Computed values

## CdHg2S3 [Cc], (010) slab, slab thickness = 12.4 Å
HISS+SOC results
calculated E_g (direct): 1.906 eV

## Li2PbGeSe4 [I-42m], (100) slab, slab thickness = 10.3 Å
revTPSS results
calculated E_g (direct): 1.878 eV

## Cs4TlCl5 [I4]
HSE06 hybrid DFT results
calculated E_g (direct): 5.300 eV

## LaPdP [P63/mmc], (11-20) surface, 8.5 Å film
SG4 results
remark: doubtful: the gap is so narrow that the bands may be crossed or inverted
calculated E_g (direct): 0.310 eV

## AgPbAsS3 [P21/c]
HSE12 results
calculated E_g (direct): 2.318 eV

## FrCuO [Cmcm], (100) surface, 12.2 Å film
HSE06 hybrid DFT results
calculated E_g (direct): 1.664 eV

## Bi3AsSe3 [P21/m]
vdW-DF3-opt1 results
calculated E_g (direct): 0.580 eV

## In4NP3 [P3m1], (11-20) slab, slab thickness = 4.0 Å
PBEsol+D3 results
calculated E_g (direct): 1.942 eV